Simulation summary

DFT (r2SCAN) gives TmMn6Ga2Sn4 in P6/mmm a formation energy per atom of -0.23 eV atom⁻¹.
r²SCAN+rVV10 predicts that RhBi7Sb24S48 in Cm, No. 8 has a formation energy per atom of -0.32 eV atom⁻¹.
DFT (r2SCAN) gives TiNbGa in P63/mmc a formation energy per atom of -0.47 eV atom⁻¹.
r²SCAN+rVV10 gives In4PtMg in I4/mcm, No. 140 a formation energy per atom of -0.36 eV atom⁻¹.